## Ca1 In2 (P63/mmc), neutral Ca antisite on the In site (Ca_In), 36-atom cell, In-rich growth conditions
DFT-PBEsol results
energy of formation: 2.95 eV

## GaPb3 (P63/mmc), neutral Ga vacancy, 24-atom cell, Ga-rich
DFT-PBE results
energy of formation: 0.11 eV

## ordered Mg0.5Hg0.5S (R3m), neutral vacancy on the Mg sublattice (V_Mg), pure-element reservoirs, 28-atom supercell
MACE-MPA-0+D3(BJ) (machine-learned potential) results
energy of formation: 4.82 eV

## Ba2 Fe1 Nb1 O6 (P4/mmm), neutral Cu interstitial defect (Cu_i), pure-element reservoirs, 30-atom supercell
DFT (r2SCAN) results
remark: not the ground state
energy of formation: 4.17 eV